DFT results

Rh(111) with adsorbed CH₃CHCHCH₂ by rev-vdW-DF2 → d(C_ads–Rh_surf), shortest 2.10 angstrom, maximum C-C bond length within the adsorbate 1.51 angstrom